DFT results

According to r2SCAN, the hexagonal Y10IrAl3 (10-11) surface (space group P63/mmc, #194) (Y termination above Y and 2 Al and, on the other side, Y termination above 2 Al) has a mean surface energy of 1.21 J/m² and a mean tensile surface stress averaged over directions of 1.3 N/m.

According to r2SCAN, the (100) surface of CuAuAl4 (space group P4/mmm) (ending in CuAl2 over AuAl2 and, on the other side, ending in AuAl2 over CuAl2) has a mean surface energy of 1.39 J/m² and a mean tensile surface stress averaged over directions of 1.0 N/m.

At the r2SCAN level, the hexagonal Sc7P3 (0001) surface (space group P63mc, #186) (3 Sc termination above Sc and, on the other side, 3 P termination above 3 Sc) shows a mean surface energy of 1.33 J/m² and a mean tensile surface stress averaged over directions of -0.4 N/m.

According to r2SCAN, the (0001) surface of Y5Zr3N8 (space group R-3m) (ending in half a plane of Y over 4 N) has a mean surface energy of 2.46 J/m² and a mean tensile surface stress averaged over directions of 1.3 N/m.

According to r2SCAN, the (101) surface of chalcopyrite AgGaS2 (space group I-42d) (ending in Ag over S and, on the other side, ending in S over Ga) has a mean surface energy of 0.47 J/m² and a mean tensile surface stress averaged over directions of -0.1 N/m.

According to r2SCAN, the tetragonal EuCu4Al8 (1 0 1) surface (space group I4/mmm, #139) (a half-occupied layer of Al termination above Al and Cu2Al2 and, on the other side, a half-occupied layer of Al termination above EuCu2Al2) has a mean surface energy of 1.31 J/m² and a mean tensile surface stress averaged over directions of 1.4 N/m.

At the r2SCAN level, the orthorhombic Ca3Zn4Si4 (0 0 1) surface (space group Immm, #71) (Zn termination above Si and, on the other side, Ca termination above Si) shows a mean surface energy of 1.07 J/m² and a mean tensile surface stress averaged over directions of 0.4 N/m.

According to r2SCAN+rVV10, the (110) surface of PbSe2 (space group Pa-3) (ending in PbSe2 (out of Pb2Se2) over Se and, on the other side, ending in Se over Pb (out of Pb2Se2) and Se) has a mean surface energy of 0.38 J/m² and a mean tensile surface stress averaged over directions of 0.4 N/m.